* TiMn2AlC2 in P63/mmc: r2SCAN elastic constant C$_{12}$ 85.8 GPa
* CrMoSc$_{2}$ in P4mm: r2SCAN elastic constant C$_{12}$ 9.7 GPa
* SnHfY in P4/nmm: r2SCAN elastic constant C$_{11}$ 123 GPa, elastic constant C$_{12}$ 80.0 GPa, elastic constant C$_{13}$ 42.9 GPa, elastic constant C$_{33}$ 162 GPa, elastic constant C$_{44}$ 42.3 GPa, elastic constant C$_{66}$ 61.7 GPa
* Mn(SO$_{4}$)$_{2}$ (manganese(IV) sulfate) in P$\bar{1}$: r2SCAN+U+rVV10 elastic constant C$_{11}$ 139 GPa, elastic constant C$_{12}$ 31.5 GPa, elastic constant C$_{13}$ 13.3 GPa, elastic constant C$_{22}$ 170 GPa, elastic constant C$_{23}$ 18.0 GPa, elastic constant C$_{33}$ 33.9 GPa
* MgIn5Te8 in C2: r2SCAN+rVV10 elastic constant C$_{13}$ 12.6 GPa
* Cu$_{2}$AgF$_{4}$ in C2/c: r2SCAN elastic constant C$_{46}$ -0.9 GPa
* AgY$_{4}$La in P4/mmm: r2SCAN elastic constant C$_{66}$ 23.6 GPa
* Ti4CoNi in F-43m: r2SCAN elastic constant C$_{44}$ 37.1 GPa
* MnMgSbO$_{6}$ in P$\bar{3}$1c: r2SCAN+U elastic constant C$_{44}$ 13.4 GPa, elastic constant C$_{15}$ -21.6 GPa
* Ag$_{4}$Sr$_{2}$SbAs$_{3}$ in P$\bar{4}$m2: r2SCAN elastic constant C$_{44}$ 7.6 GPa
* Mn$_{3}$MoV$_{2}$ in P4/mmm: r2SCAN elastic constant C$_{11}$ 146 GPa
* Ti4CuAuN2 in P-6m2: r2SCAN elastic constant C$_{44}$ 53.3 GPa